Calculated properties

We ran DFT (LDA) on Ba-deficient perovskite BaZrO₃ with 1 Ba-site vacancy and 2 Ba-site Nd per 8 f.u. (minimum-energy configuration among those tried, full stress relaxation, space group 25, pseudocubic axes a ≤ b ≤ c) (remark: not checked against measurements; includes local shifts around the defects) and found that its mean polar off-centring of zirconium along the a axis is 0.074 angstrom, its site-averaged Zr polar displacement δb is 0.000 angstrom and its average polar displacement of Zr along c is 0.000 angstrom.